Computed values

According to r²SCAN+rVV10, a single Nb adatom on bare CoSi2(111), ending in a Si-Co-Si trilayer has a distance to the closest Co atom at the transition state for the easiest surface hop of 2.18 angstrom, a zTS − z_top(clean) for the lowest-barrier hop of 1.35 angstrom, a q_Bader at the saddle point of the easiest hop of 0.83 e and an abs(ms) of the adatom from Hirshfeld partitioning, saddle point of the lowest-barrier hop of 0.77 μB.